Calculated properties

[SG4] tetragonal Pd3Cu2(101) surface (space group P4/mmm), 10.8 Å film (remark: doubtful): density of states within about 0.2 eV of the Fermi level = 1.025 states/eV per atom
[HSE] MoPtPd, (110) film, about 11 Å thick (on the ordered crystal's own axes): density of states within about 0.2 eV of the Fermi level = 0.594 states/eV per atom
[SCAN+rVV10] monoclinic TiWO3(100) surface (space group C2/m), 20.8 Å film: density of states within about 0.2 eV of the Fermi level = 0.507 states/eV per atom
[EV93] tetragonal LaYAgZn(110) surface (space group P4mm), 7.7 Å film (remark: doubtful): density of states within about 0.2 eV of the Fermi level = 1.035 states/eV per atom
[GGA-PBEsol] monoclinic Ca3YZr2N6(010) surface (space group C2/m), 10.0 Å film: density of states within about 0.2 eV of the Fermi level = 0.641 states/eV per atom
[mBEEF] orthorhombic HfCoAs(100) surface (space group Pnma), 9.6 Å film: density of states within about 0.2 eV of the Fermi level = 0.603 states/eV per atom
[r2SCAN+SOC] tetragonal HfPd4Zn5(101) surface (space group P4/mmm), 6.0 Å film: density of states within about 0.2 eV of the Fermi level = 0.523 states/eV per atom
[GGA-PBEsol] WCr, (001) slab, about 12 Å thick: density of states within about 0.2 eV of the Fermi level = 1.026 states/eV per atom
[BLYP] orthorhombic CoNi3Al3 (space group Imm2): density of states within about 0.2 eV of the Fermi level = 0.872 states/eV per atom, spin polarisation near the Fermi level = -41.17 %, largest spin moment on one atom = 0.834 μB
[HSE] monoclinic AgSn2Bi(010) surface (space group P2_1/m), 13.0 Å film: density of states within about 0.2 eV of the Fermi level = 0.521 states/eV per atom
[GGA-PBEsol] monoclinic Y5ZrN6(010) surface (space group C2/m), 15.3 Å film: density of states within about 0.2 eV of the Fermi level = 0.216 states/eV per atom
[HSE] Mg3Ir2Ag, (110) slab, about 11 Å thick (on the ordered crystal's own axes), with Cu for the outermost Ag: density of states within about 0.2 eV of the Fermi level = 0.260 states/eV per atom